Computed values

We ran r2SCAN meta-GGA on ThFeP2 in P4/nmm and found that its maximum on-site magnetic moment is 1.26 Bohr magnetons, its magnetisation μ0M is 0.00 T, its Fermi-level spin polarization magnitude is 0.0 % and its FM stabilisation energy against the most favourable competing order is -22 meV per magnetic atom. When CaMnSi2O6 in C2 is calculated with r2SCAN meta-GGA, the maximum on-site magnetic moment is 4.19 Bohr magnetons, the magnetisation μ0M is 0.00 T and the FM stabilisation energy against the most favourable competing order is -17 meV per magnetic atom. When Mg2NiRu3Sn2 in P-4m2 is calculated with r2SCAN meta-GGA (remark: the magnetic order is undecided), the maximum on-site magnetic moment is 0.22 Bohr magnetons, the magnetisation μ0M is 0.03 T, the Fermi-level spin polarization magnitude is 4 % and the FM stabilisation energy against the most favourable competing order is 2 meV per magnetic atom. When TlMnFeS3 in Ama2 is calculated with r2SCAN meta-GGA, the maximum on-site magnetic moment is 3.65 Bohr magnetons, the magnetisation μ0M is 0.00 T and the FM stabilisation energy against the most favourable competing order is -429 meV per magnetic atom. When FeB2O4 in I-4 is calculated with r2SCAN+U, the maximum on-site magnetic moment is 3.44 Bohr magnetons, the magnetisation μ0M is 0.00 T and the FM stabilisation energy against the most favourable competing order is -13.7 meV per magnetic atom. We ran r2SCAN meta-GGA on CuFeF6 in P2/c and found that its maximum on-site magnetic moment is 3.86 Bohr magnetons, its magnetisation μ0M is 0.00 T and its FM stabilisation energy against the most favourable competing order is -58 meV per magnetic atom. We ran r2SCAN+rVV10 on TaNbMoSe6 in P1 (remark: the magnetic order is undecided) and found that its maximum on-site magnetic moment is 0.16 Bohr magnetons, its magnetisation μ0M is 0.03 T and its Fermi-level spin polarization magnitude is 18 %. When K2MnVCl6 in Pmc2_1 is calculated with r2SCAN+U+rVV10, the maximum on-site magnetic moment is 4.45 Bohr magnetons, the magnetisation μ0M is 0.00 T and the FM stabilisation energy against the most favourable competing order is -59 meV per magnetic atom. When Co2Fe3AlO8 in R3m is calculated with r2SCAN+U, the maximum on-site magnetic moment is 3.96 Bohr magnetons, the magnetisation μ0M is 1.20 T and the FM stabilisation energy against the most favourable competing order is -65 meV per magnetic atom. Experiment gives CoAl0.5Fe1.5O4 (alloy, spinel, Fd-3m) an ordered moment of 3.81 μB (powder, for Fe, 295 K, Fe3+ on octahedral B site, neutron diffraction). We ran r2SCAN meta-GGA on Gd4Th3O12 in P-1 and found that its maximum on-site magnetic moment is 6.86 Bohr magnetons, its magnetisation μ0M is 0.00 T and its FM stabilisation energy against the most favourable competing order is -2 meV per magnetic atom. When LuFeNi4 in P-6m2 is calculated with r2SCAN meta-GGA, the maximum on-site magnetic moment is 2.93 Bohr magnetons, the magnetisation μ0M is 0.65 T, the Fermi-level spin polarization magnitude is 59 % and the FM stabilisation energy against the most favourable competing order is 42 meV per magnetic atom. We ran r2SCAN+rVV10 on Ru2Sb in Fm-3m and found that its maximum on-site magnetic moment is 0.60 Bohr magnetons, its magnetisation μ0M is 0.29 T, its Fermi-level spin polarization magnitude is 49 % and its FM stabilisation energy against the most favourable competing order is 25 meV per magnetic atom.